Calculations on the reaction Sn* + 4 F* + Al(CH3)3(g) → Sn vacancy + SnF3(CH3)(g) + AlF(CH3)2(g) at a top Sn atom (originally bonded to 6 F) on SnF4 (001) (in-plane supercell area: 1.65 nm2) with r2SCAN+rVV10 (remark: this method missed its lab check on which materials etch) yield an overall ΔE per removed atom of 2.70 eV.